Calculated properties

r²SCAN predicts that a C$_{\mathrm{Al}}$ center in α-aluminium oxide (net spin 0 μB at charge +1 and 1 μB at charge 0) (remark: such barriers missed their lab check, and real ones can be far lower) has a ΔE$_{b}$ for electron capture, q = +1 (classical, from potential energy curves along the configuration coordinate) of 0.61 eV, a nonradiative electron capture barrier in the Marcus approximation, charge state +1 before capture of 0.25 eV, a classical hole-capture energy barrier from the crossing of the configuration-coordinate curves, initial charge 0 of 0.56 eV and a hole capture barrier from Marcus theory (initial charge state 0) of 0.44 eV.
r²SCAN gives a Nb$_{\mathrm{Ga}}$ center in GaAs (gallium monoarsenide) (net spin 1 μB at charge +1 and 2 μB at charge 0) (remark: such barriers missed their lab check, and real ones can be far lower) a ΔE$_{b}$ for electron capture, q = +1 (classical, from potential energy curves along the configuration coordinate) of 1.43 eV, a nonradiative electron capture barrier in the Marcus approximation, charge state +1 before capture of 1.50 eV, a classical hole-capture energy barrier from the crossing of the configuration-coordinate curves, initial charge 0 of 0.00 eV and a hole capture barrier from Marcus theory (initial charge state 0) of 0.00 eV.
HISS predicts that Ti on Hf's site next to interstitial Li in monoclinic HfO2 in P21/c (net spin 0 μB at charge +1 and 1 μB at charge 0) (remark: from an extrapolated curve; such barriers missed their lab check, and real ones can be far lower) has a ΔE$_{b}$ for electron capture, q = +1 (classical, from potential energy curves along the configuration coordinate) of 0.63 eV.
HISS gives Cu on Y's site in cubic Y2O3 in Ia-3 (on the Y site with 6 O neighbours at a mean 2.28 Å, net spin 1 μB at charge -1 and 0 μB at charge -2) (remark: it has rearranged away from the named sites; such barriers missed their lab check, and real ones can be far lower) a ΔE$_{b}$ for electron capture, q = -1 (classical, from potential energy curves along the configuration coordinate) of 0.09 eV and a nonradiative electron capture barrier in the Marcus approximation, charge state -1 before capture of 0.06 eV.
HSE predicts that the Be$_{\mathrm{Al}}$–v$_{\mathrm{N}}$ pair in AlN (aluminium nitride) (net spin 1 μB at charge +1 and 0 μB at charge 0) (remark: such barriers missed their lab check, and real ones can be far lower) has a ΔE$_{b}$ for electron capture, q = +1 (classical, from potential energy curves along the configuration coordinate) of 1.59 eV, a nonradiative electron capture barrier in the Marcus approximation, charge state +1 before capture of 1.58 eV, a classical hole-capture energy barrier from the crossing of the configuration-coordinate curves, initial charge 0 of 0.12 eV and a hole capture barrier from Marcus theory (initial charge state 0) of 0.08 eV.
HSE gives Ge on Ga's site next to a vacancy of Ga in wurtzite GaN in P63mc (net spin 1 μB at charge -1 and 0 μB at charge -2) (remark: such barriers missed their lab check, and real ones can be far lower) a ΔE$_{b}$ for electron capture, q = -1 (classical, from potential energy curves along the configuration coordinate) of 0.15 eV, a nonradiative electron capture barrier in the Marcus approximation, charge state -1 before capture of 0.21 eV and a hole capture barrier from Marcus theory (initial charge state -2) of 0.67 eV.
DD-r2SCAN gives the Hf$_{\mathrm{Si}}$–v$_{\mathrm{N}}$ pair in β-trisilicon tetranitride (on the N site with 3 Si neighbours at a mean 1.73 Å, net spin 1 μB at charge 0 and 0 μB at charge -1) (remark: such barriers missed their lab check, and real ones can be far lower) a ΔE$_{b}$ for electron capture, q = 0 (classical, from potential energy curves along the configuration coordinate) of 2.41 eV, a nonradiative electron capture barrier in the Marcus approximation, charge state 0 before capture of 2.17 eV and a hole capture barrier from Marcus theory (initial charge state -1) of 2.34 eV.
HSE gives a Fe$_{\mathrm{Zr}}$ center in m-zirconium oxide (net spin 5 μB at charge -1 and 4 μB at charge -2) (remark: the carrier changes its orbital on the way; the host also self-traps holes; such barriers missed their lab check, and real ones can be far lower) a classical hole-capture energy barrier from the crossing of the configuration-coordinate curves, initial charge -2 of 1.88 eV and a hole capture barrier from Marcus theory (initial charge state -2) of 1.68 eV.
HISS predicts that a Be$_{\mathrm{Ga}}$ center in monoclinic gallia (on the Ga site with 4 O neighbours at a mean 1.84 Å, net spin 2 μB at charge +1 and 1 μB at charge 0) (remark: the same atoms are lower as another defect; from an extrapolated curve; such barriers missed their lab check, and real ones can be far lower) has a ΔE$_{b}$ for electron capture, q = +1 (classical, from potential energy curves along the configuration coordinate) of 1.24 eV.
DD-r2SCAN gives Al on Si's site next to Te on Si's site in diamond cubic Si in Fd-3m (net spin 0 μB at charge +1 and 1 μB at charge 0) (remark: depends on the cell's size; from an extrapolated curve; such barriers missed their lab check, and real ones can be far lower) a ΔE$_{b}$ for electron capture, q = +1 (classical, from potential energy curves along the configuration coordinate) of 0.13 eV.
HSE predicts that a Ni$_{\mathrm{La}}$ center in A-lanthanum(III) oxide (net spin 5 μB at charge +2 and 4 μB at charge +1) (remark: the same atoms are lower as another defect; the spin is unsure; the carrier changes its orbital on the way; one vibration describes it poorly; the host also self-traps holes; from an extrapolated curve; such barriers missed their lab check, and real ones can be far lower) has a classical hole-capture energy barrier from the crossing of the configuration-coordinate curves, initial charge +1 of 0.05 eV and a hole capture barrier from Marcus theory (initial charge state +1) of 0.05 eV.
HSE gives Os on Zn's site in wurtzite ZnO in P63mc (net spin 2 μB at charge +2 and 3 μB at charge +1, in a metastable form at charge +2) (remark: a lower electronic state was found; the spin is unsure; from an extrapolated curve; such barriers missed their lab check, and real ones can be far lower) a ΔE$_{b}$ for electron capture, q = +2 (classical, from potential energy curves along the configuration coordinate) of 0.14 eV, a nonradiative electron capture barrier in the Marcus approximation, charge state +2 before capture of 0.13 eV and a hole capture barrier from Marcus theory (initial charge state +1) of 0.14 eV.
HISS gives a Te$_{\mathrm{O}}$ center in bixbyite indium sesquioxide in Ia-3, #206 (net spin 0 μB at charge +2 and 1 μB at charge +1) (remark: one charge is never the lowest (negative U); from an extrapolated curve; such barriers missed their lab check, and real ones can be far lower) a ΔE$_{b}$ for electron capture, q = +2 (classical, from potential energy curves along the configuration coordinate) of 0.07 eV and a nonradiative electron capture barrier in the Marcus approximation, charge state +2 before capture of 0.08 eV.
r²SCAN predicts that the Mg$_{\mathrm{Zn}}$–v$_{\mathrm{Zn}}$ pair in monoclinic InGaZnO$_{4}$ (indium gallium zinc oxide) in P2/m, #10 (with its cations ordered, net spin 1 μB at charge -1 and 0 μB at charge -2) (remark: one charge is never the lowest (negative U); such barriers missed their lab check, and real ones can be far lower) has a ΔE$_{b}$ for electron capture, q = -1 (classical, from potential energy curves along the configuration coordinate) of 0.40 eV.
r²SCAN gives a N$_{\mathrm{O}}$ center in anatase (titanium(IV) oxide) (net spin 2 μB at charge +3 and 1 μB at charge +2, in a metastable form at charge +2) (remark: one charge is never the lowest (negative U); the host also self-traps holes; from an extrapolated curve; such barriers missed their lab check, and real ones can be far lower) a classical hole-capture energy barrier from the crossing of the configuration-coordinate curves, initial charge +2 of 0.01 eV.
HSE gives the complex formed by a Cl dopant on a C site and a vanadium dopant on a Si site in 4H-carborundum (on the quasi-cubic site of C and the quasi-cubic site of Si, net spin 1 μB at charge +3 and 2 μB at charge +2) (remark: from an extrapolated curve; such barriers missed their lab check, and real ones can be far lower) a classical hole-capture energy barrier from the crossing of the configuration-coordinate curves, initial charge +2 of 0.01 eV.